Compound	Space group	System	Theory	Remark	Result	experiment
ZnAl2SnN4	Pm, No. 6	+1% biaxial strain in the (001) plane	PBEsol	-	theoretical band gap Eg 0.75 eV	-
Mg3Nb2O8	C2/m, No. 12	-3% uniaxial strain along [100]	PBEsol	-	E_onset (α = 10 μm⁻¹) 4.822 eV; R(589 nm) 13.08 %; n at 589 nm 2.133; optical extinction coefficient at a wavelength of 589 nm 0.000; n at 193 nm 2.227; optical extinction coefficient at a wavelength of 193 nm 1.051	-
Pb4Hg2SeTe5	Cm	-	MACE-MPA-0 (machine-learned potential)	without LO-TO splitting	highest phonon wavenumber at q = 0 (without LO–TO splitting) 138 1/cm	-
fcc Ar	Fm-3m	at 6 GPa	HSE06+D3	-	theoretical band gap Eg 11.08 eV	Ar (fcc, Fm-3m) at ambient pressure: band gap = 14.19 eV
Mg3TeSe2	Immm, No. 71	-2% biaxial strain in the (010) plane	GLLB-SC	-	hole effective mass (harmonic mean over directions) 0.470 m₀	-
BeGa2Te4	I-4, No. 82	-1% biaxial strain in the (001) plane	HSE06	-	theoretical lowest direct bandgap 1.909 eV; hole effective mass (harmonic mean over directions) 0.260 m₀; strain-induced change in total energy 1.369 meV/atom; average in-plane stress (tensile positive) -0.732 GPa	-
MgGeIn2O5	P3m1	-	r2SCAN+rVV10	-	effective mass of electrons 0.25 m₀	-
ZrTaSnS6	Cm, No. 8	-	rVV10	-	N(E) within ~0.2 eV of EF 0.275 states/eV per atom; arithmetic mean of the Voigt and Reuss shear moduli 22.87 GPa; E_Hill 56.80 GPa; Poisson's ratio (Voigt–Reuss–Hill average) 0.242	-
Ba3As2S8	P-3m1, No. 164	-	r2SCAN	-	effective mass of electrons 0.41 m₀	-
Ruddlesden-Popper Ba2ZrO4	I4/mmm, No. 139	-	PBEsol	-	theoretical lowest direct bandgap 3.137 eV	-
Mn6S4SeTe	Cm, No. 8	+0.5% uniaxial strain along [001]	PBEsol+DMFT	not the ground state	largest screened d-shell local moment in the paramagnetic phase 4.828 μ_B; largest instantaneous d-shell moment m_inst 4.845 μ_B	-
BaSrTi2Sn4O12	I4mm	-2% biaxial strain in the (001) plane	PBEsol	doubtful	effective mass of electrons 0.76 m₀	-
Co3Cu7	Cm, No. 8	on the lattice of Rh3Cu7	PBEsol	-	net magnetization 0.50 Bohr magnetons per atom	-
TiAl2	Pmmn, No. 59	-	r2SCAN	-	N(E) within ~0.2 eV of EF 0.633 states/eV per atom	-
Tl3NbO4	I-42m, No. 121	-	PBEsol	-	average volume per atom 22.1 Å³ per atom	-
Ti2NbB4	Immm, No. 71	-	PBEsol+DMFT	-	largest screened d-shell local moment in the paramagnetic phase 0.073 μ_B; largest instantaneous d-shell moment m_inst 1.673 μ_B; quasiparticle mass enhancement factor m*/mb 1.102	-
Co4Ni3Ag	P-4m2, No. 115	-	PBEsol	-	net magnetization 1.03 Bohr magnetons per atom	-
Au3VSSe3	R3m, No. 160	-	HSE06	-	ΔHf -0.32 eV atom⁻¹	-
Pb3Sn2HgSe6	C2/m, No. 12	-	HSE06	doubtful	theoretical band gap Eg 0.54 eV	-
Nd2MnIr2	C2/m, No. 12	-	PBEsol	-	theoretical density 12.13 g/cm³; mean nearest-neighbour distance 2.681 angstrom; unit-cell edge length a 6.984 angstrom; length of lattice vector b 8.524 angstrom; c 6.980 angstrom; conventional unit cell angle β 106.4 °	-
Cr3C	Pnma, No. 62	-	PET-OMat-S (machine-learned potential)	-	bulk modulus 271 GPa	-
GeH3Cl	Cmc2_1, No. 36	at 4 GPa	LDA	-	average volume per atom 11.6 Å³ per atom	-
Ta2TiO6	C2/m, No. 12	C2/m order with 67% unlike pairs	PBEsol	-	net magnetization 0.08 Bohr magnetons per atom	-
NiAg2Cu2Al5	Cm, No. 8	-	PET-OMat-S (machine-learned potential)	without LO-TO splitting	highest phonon wavenumber at q = 0 (without LO–TO splitting) 355 1/cm	-